[r2SCAN meta-GGA] Ca2YAg [P4mm]: E_f = -0.12 eV/atom
[r2SCAN meta-GGA] GaZnPd2La [I-4m2, No. 119]: E_f = -0.73 eV/atom
[r2SCAN meta-GGA] CuIr2Sc4 [R-3m, No. 166]: E_f = -0.79 eV/atom
[r2SCAN meta-GGA] Fe2Rh3Pt4 [C2/m]: E_f = -0.19 eV/atom
[r2SCAN+rVV10] C5H16CrN2O4 [P-1]: E_f = -0.56 eV/atom
[r2SCAN meta-GGA] Pa2BaK2O7 [I4/mmm, No. 139]: E_f = -3.29 eV/atom
[r2SCAN meta-GGA] Sc2Ir3Al [P63/mmc]: E_f = -1.02 eV/atom
[r2SCAN+rVV10] InRbFr2I6 [Fm-3m, No. 225]: E_f = -1.26 eV/atom
[r2SCAN meta-GGA] Ag6SbO6 [P-31c]: E_f = -0.54 eV/atom
[r2SCAN+rVV10] Sc3PoI7 [P3m1, No. 156]: E_f = -1.38 eV/atom
[r2SCAN meta-GGA] Ru3Sc2Si4 [C2/c, No. 15]: E_f = -0.93 eV/atom
[r2SCAN+rVV10] PaRb2I8 [C2/m, No. 12]: E_f = -1.12 eV/atom
[r2SCAN meta-GGA] CaEuO2H2I2 [Cm, No. 8]: E_f = -1.99 eV/atom
[r2SCAN+rVV10] CdTlBr2Cl [P4/mmm, No. 123]: E_f = -1.07 eV/atom
[r2SCAN meta-GGA] Na2UO4 [Cmmm]: E_f = -2.76 eV/atom; vs observed: Na2UO4 (α, Pbam): formation enthalpy -1897.3 kJ/mol (298.15 K, solution calorimetry)
[r2SCAN meta-GGA] ZnFe3Hf2 [P63/mmc, No. 194]: E_f = -0.20 eV/atom
[r2SCAN meta-GGA] NbCs6F12 [R-3, No. 148]: E_f = -2.92 eV/atom
[r2SCAN+rVV10] C4H4B2N20 [P-1, No. 2]: E_f = 0.24 eV/atom
[r2SCAN meta-GGA] Sr8Au2Sn [C2/m]: E_f = -0.43 eV/atom
[r2SCAN+rVV10] Ba2GeTe5 [Pnma, No. 62]: E_f = -1.12 eV/atom
[r2SCAN meta-GGA] CrZrB4 [Cmmm, No. 65]: E_f = -0.72 eV/atom
[r2SCAN meta-GGA] Ga2AgCa [Cmcm, No. 63]: E_f = -0.42 eV/atom
[r2SCAN+rVV10] K6PtAs2 [R-3m]: E_f = -0.44 eV/atom
[r2SCAN meta-GGA] WZrSrO6 [P-31c, No. 163]: E_f = -3.07 eV/atom